DFT results

Crystal & Method & Remark & log10 of the rate constant for desorption in s⁻¹ at 200 °C & log10 of the rate constant for desorption in s⁻¹ at 300 °C & log10 of the rate constant for desorption in s⁻¹ at 400 °C \\
\hline
C5H6 adsorbate on the aluminum-terminated NiAl (100) surface & detailed balance with unit sticking on optB88-vdW//rev-vdW-DF2 & the same calculation in rev-vdW-DF2 missed its lab check on binding energies & -10.6 & -5.5 & -2.0 \\
Al(N(CH3)2)2Cp adsorbed on Al-terminated Ni2Al3(10-11) & detailed balance with unit sticking on optB88-vdW//rev-vdW-DF2 & the same calculation in rev-vdW-DF2 missed its lab check on binding energies; an adsorbate's ring lies on the surface, and has nearly left its metal & -13.7 & -7.4 & -3.0 \\
CHCCCH on the Al/Ru-terminated (110) surface of RuAl & detailed balance with unit sticking on rev-vdW-DF2 & this method missed its lab check on binding energies & -25.5 & -17.8 & -12.5 \\
Al(C$_2$H$_5$)$_2$Cl on η2-CuAl(001) with mixed Al/Cu termination (cell axes ordered b < c < a) & detailed balance with unit sticking on RPBE//rev-vdW-DF2 & the same calculation in rev-vdW-DF2 missed its lab check on binding energies & 11.1 & 12.2 & 13.0 \\